Calculated properties

Crystal  Symmetry  Case  Method  Result
(111)-oriented orthorhombic Li2BaLaGe3 surface  #63  -  PBE  workfunction 2.81 eV
tetragonal La2Ru2Ge2N  #115  spin-unpolarized  r²SCAN  average volume per atom 20.1 Å3/atom
tetragonal BaSc2Sn2  #139  -  r²SCAN  average volume per atom 31.3 Å3/atom
In2O3: In2O3 with 1 N, 2 O and 1 H added, structure 66b48b  -  -  r²SCAN  E − E_start -0.12 eV